DFT results

transition-state theory on r2SCAN+rVV10 (no better than guessing on published processes) predicts that the initial uptake of HfCl4 after the inhibitor trimethoxy(phenyl)silane (100 Pa; a full layer wherever it stays) on bare W(110) surface versus an amorphous Si3N4 surface with 4.3 NH2 per nm² and 4.3 NH per nm² (gas-phase precursor at a pressure of 10 Pa) (remark: this method missed its lab check on sticking probabilities; first steps on ideal surfaces, not a film's selectivity; one patch of a glass that a learned potential made; the slab has a lower form; this approach missed its lab check on selectivity; uptake on Si3N4 may be too high; uptake on W(110) may be too high) has a log10 of the uptake rate on W(110) over that on Si3N4 (150 °C) of 0.0, a log10 of the uptake rate on W(110) over that on Si3N4 (250 °C) of 0.0 and a log10 of the uptake rate on W(110) over that on Si3N4 (350 °C) of 0.0.